First-principles data

| Formula | Symmetry | Case | Functional | Remark | Result |
|---|---|---|---|---|---|
| two-atom system of uncharged V and As in free space | - | lowest electronic state found, classical scattering by the repulsive part of the potential, by centre-of-mass energy | scalar-relativistic ωB97M-V | not checked against measurements | momentum-transport cross section for collisions at 100 eV 3.77 Å²; momentum-transport cross section for collisions at 300 eV 2.30 Å²; momentum-transport cross section for collisions at 1000 eV 1.16 Å²; momentum-transport cross section for collisions at 3000 eV 0.583 Å² |
| bare (110) face of tungsten | - | reaction C2H5O* → C2H4 + OH* at a full inhibitor layer of ethanol (bound by EtOH → C2H5O* + ½ H2; 6.7 per nm²), 1.48 nm² cell | rev-vdW-DF2//r2SCAN+rVV10 | r2SCAN+rVV10 missed its lab check on layers' densities and losses | activation energy barrier 0.99 eV; largest E_a from a path minimum 1.68 eV; reaction energy before product desorption 0.39 eV; overall reaction energy to the desorbed, non-interacting products 0.77 eV; by-product desorption energy 0.38 eV |
| rhombohedral aluminium trifluoride | - | B interstitial | DD-RSH-CAM | a lower state may be missing; this method missed its lab check on levels | E_ZPL (hole capture, initial charge 0) 9.60 eV; Franck-Condon shift d_FC for capture of a hole by a center of charge 0 2.71 eV; avg. phonon energy (h⁺ capture at q = 0) 102 meV; classical hole capture barrier (q = 0) 4.37 eV; free-to-bound emission peak (radiative hole capture, initial q = 0) 6.89 eV; PL band width W(300 K) for hole capture by the 0 state 1.26 eV |
| two-atom system of uncharged Ni and Rh in free space | - | lowest electronic state found, relative to the separate atoms | scalar-relativistic MP2 | not checked against measurements | pair potential V(r) at r = 1.3 Å 22.88 eV; pair potential V(r) at r = 2 Å -1.572 eV |
| Zr(NEtMe)4 adsorbed on a free monolayer of WSe2 | - | coverage 0.66 per nm², intact | r2SCAN+rVV10 | not checked against measurements | adsorption energy (negative if bound) -0.87 eV |
| superlattice of alternating (001) layers of anatase TiO2 and GeO2 | - | 2 and 2 cation planes in turn, stress-free, space group P21/m, the ideal anatase cell's axes a ≤ b, single domain at 0 K and fixed strain | r2SCAN+rVV10 with PBEsol's Born charges and ε∞ | this method missed its lab check | average static dielectric constant 19.9; static dielectric constant perpendicular to the layers 12.8; static dielectric constant along a 19.9; static κ along the b axis 27.0; ε_c(0) 12.8 |
| bare Pd(110) following chlorine adsorption, 1.2 × 10¹⁴ cm⁻² Cl added | - | reaction HCl(g) → Cl(surface) + 1/2 H2(g), 0.86 nm² cell | rev-vdW-DF2//r2SCAN+rVV10 | r2SCAN+rVV10 missed its lab check; its electronic state is in doubt; r2SCAN+rVV10's magnetism here may be an artefact | coverage-averaged reaction energy, 0 → this coverage -1.10 eV |
| gas-phase dissociative electron attachment e⁻ + CuCl(PMe3) → Cu(PMe3)⁻ (as loosely held pieces) + Cl | - | - | B2GP-PLYP-D3(BJ)//ωB97X-D3(BJ) | not checked against measurements | thermochemical threshold at 0 K 4.76 eV |
| monoclinic indium gallium zinc oxide | P2/m | complex of Al incorporated on the Ga sublattice and Hf incorporated on the In sublattice, Ga and Zn ordered in rows, charge +1, on the In site with 6 O at 2.17 to 2.23 Å, atom: Al with 5 O at 1.81 to 2.00 Å, part of the defect | PBEsol ΔSCF on r2SCAN geometries | such values missed their lab check, which had only other elements | ΔE_B(Al 2p) relative to Al_Ga (q = 0) 0.38 eV |
| wurtzite cadmium(II) selenide | P63mc | Zn interstitial | r2SCAN+rVV10 | the guest may have taken a host atom's site | d_min(Zn–Se), q = +2 2.39 Å |
| cubic scandium sesquioxide | - | Sc-site vacancy, in its lowest form at each charge | DFT-HSE06 | its two charges lie on unlike sites or axes; not checked against measurements | E(3-/0) - E_VBM 1.79 eV; pressure derivative of the (0/-3) level position above the valence-band maximum 13 meV/GPa; pressure coefficient of E_C − ε(0/-3) -5 meV/GPa |
| clean NiSi(010) (Pnma setting, b the shortest axis) | - | C atom (bonded to 3 H and C; one of 2 alike) of intact adsorbed acetone, coverage 0.89 per nm² | r2SCAN on r2SCAN+rVV10 geometries | the thin slab distorts; the surface is metastable, as it has a lower form | C Bader charge (ground state) 0.04 e; Bader charge on C in the core-hole state, including the charge of the hole -1.11 e; change in adsorbate Bader electron population from the ground state to the core-hole state (overestimates electron transfer) 0.38; initial-state ΔBE(C 1s) range across like atoms (max − min) 0.06 eV |
| bare Ru(0001) | - | reaction Mo(cht)(CO)3 → Mo(cht)(CO)2* + CO* (Mo(cht)(CO)3 = tricarbonyl(cycloheptatriene)molybdenum), 1.01 nm² cell | r2SCAN+rVV10 | - | d_TS(Mo–C) of the bond cleaved in the reaction 3.02 Å; TS imaginary frequency (lower bound) 96 cm⁻¹ |
| Si(001)-(2×1):H surface | - | band of the scissor of BH2 bonded to two Ge (one mode per cell) at the reacting site after the step BH3(g) + H* → BH2* + H2(g) (at a surface Ge atom next to Ge), 2.4 nm² cell | DFT-PBEsol | the product may have lower forms | ν̃_harm 1026 cm⁻¹ |
| interstitial C at the Σ3 (112)[1-10] symmetric tilt grain boundary in CsCl-type NiAl | - | 4.98 solute atoms per nm² | r2SCAN + Landauer transport | this method missed its lab check on pure metals' clean boundaries | solute-induced increase in specific grain boundary resistance 0.504 fΩ m²; ASR (area-specific resistance) 0.794 fΩ m²; average electron reflection coefficient 45.4 %; G/A (Landauer) 0.5716 ×10¹⁵ S/m² |
| TaCl4⁺ + NH2 + 2e⁻ channel in electron ionization of gas-phase TaCl4(NH2) | - | - | r2SCAN-D4//ωB97X-D3(BJ) | not checked against measurements | thermochemical threshold at 0 K 10.63 eV |
| the reaction CH3Cl* → CH3* + Cl* on Ir(111) | - | - | harmonic transition-state theory on RPBE//rev-vdW-DF2 | a stray imaginary mode, so a lower structure may lie near; the program warned about an electronic state | log10 k_b (s⁻¹ per site, unit coverages) at 300 °C -4.0; log10 of the reaction probability per gas-surface collision at 300 °C -14.1 |
| gas-phase reaction ScCl3 + N2H4 → Sc(NH2NH)Cl2 + HCl | - | - | ωB97X-D3(BJ) | - | length of the newly formed Sc–N bond in the first product 1.95 Å; Mayer bond index for the Sc-N bond formed in the first product 1.28; partial atomic charge (Hirshfeld) on Sc in product 1 0.62 e; H–Cl internuclear separation for the new bond in the second-listed product 1.28 Å; Mayer bond index for the H-Cl bond formed in the second product 0.99 |
| OH-terminated amorphous Al2O3 (7.2 OH nm⁻²) | - | reaction O-H* + MoOCl4 → O-MoOCl3* + HCl at a full inhibitor layer of ethanol (bound by EtOH + OH* → C2H5O* + H2O; 5.4 per nm²), 1.11 nm² cell | r2SCAN+rVV10 | an unconfirmed saddle; one patch of a glass that a learned potential made; the slab has a lower form | transition-state H–Cl distance (reacting atoms) 1.52 Å; transition-state Mo–O distance (reacting atoms) 1.86 Å; transition-state O–H distance (reacting atoms) 1.25 Å; transition-state Mo–Cl distance (reacting atoms) 3.12 Å |
| pre-reaction complex of the gas-phase ligand exchange ScBr3 + SiH3N(CH3)2 → Sc(N(CH3)2)Br2 + SiH3Br | - | singlet | PW6B95-D3(BJ)//ωB97X-D3(BJ) | not checked against measurements | enthalpy relative to the separated reactants at 298 K -152.5 kJ mol⁻¹ |
| alpha-quartz silicon(IV) oxide | P3221 | complex of Ge incorporated on the Si sublattice and the F interstitial, charge 0, spin 1/2, about C1 symmetry, nucleus: O with 1 Si at 1.67 Å and 1 Ge at 1.97 Å, with the most spin | DFT-HSE06 | HSE06, which gave the structure, may spread the hole too far | local p-channel spin population (PAW-sphere projection) 0.609 electrons |
| reaction 1/2 [RhCl(CO)2]2(g) + 1/2 chd(g) → Rh(s) + 1/2 C6H6(g) + 2 CO(g) + HCl(g) | - | chd: 1,3-cyclohexadiene | ωB97M(2) with measured sublimation enthalpies | the same calculation in ωB97M-V missed its lab check | heat of reaction at 298 K (ΔH) 0.96 eV |
| Si–Ge bond cleavage in Si(OH)3-GeH3 (a cluster model of SiGe) by HF2⁻ in aqueous solution | - | 3 further explicit waters, etchant at 1 mol/L, associative path | ωB97M-V/C-PCM//B3LYP-D4 | this method missed its lab check; the change with temperature is unreliable; ωB97M-V's barriers for Ge and SiGe are far above those from measured etch rates | log10 of the per-bond transition state theory rate in s⁻¹ at 80 °C in 1 M etchant 4.9 |
| sinoite (disilicon dinitride oxide) | - | complex of an O-site vacancy and a Si-site vacancy, charge -3, spin 1/2, about C1 symmetry, nucleus: O with 2 Si at 1.63 Å, 4.28 Å from the atom with the most spin | DFT-HSE06 | - | ¹⁷O isotropic hyperfine coupling constant -3.91 MHz; anisotropic ¹⁷O hyperfine coupling constant b (A∥ = a + 2b) -0.73 MHz; ¹⁷O quadrupolar coupling constant C_Q -5.51 MHz; nuclear quadrupole coupling asymmetry η 0.05; spin density integrated over the atom's Voronoi cell 0.005 electrons; local p-channel spin population (PAW-sphere projection) 0.003 electrons |